Computed values

GaAs (F-43m), ordered alloy with Sb substituting for 1 of 4 As atoms, Ga4As3Sb (P-43m), uncharged cell, stretched in the [111] direction with all other strains free to relax
functional: r²SCAN
remark: on a k-mesh that may miss the band edges
calculated E_g at a tensile strain of 0% (highest filled to lowest empty state, 0 if the impurity supplies carriers): 0.40 eV
calculated E_g at a tensile strain of 1% (highest filled to lowest empty state, 0 if the impurity supplies carriers): 0.33 eV
calculated E_g at a tensile strain of 2.5% (highest filled to lowest empty state, 0 if the impurity supplies carriers): 0.23 eV
calculated E_g at a tensile strain of 5% (highest filled to lowest empty state, 0 if the impurity supplies carriers): 0.00 eV
calculated E_g at a tensile strain of 7.5% (highest filled to lowest empty state, 0 if the impurity supplies carriers): 0.00 eV
calculated E_g at a tensile strain of 10% (highest filled to lowest empty state, 0 if the impurity supplies carriers): 0.00 eV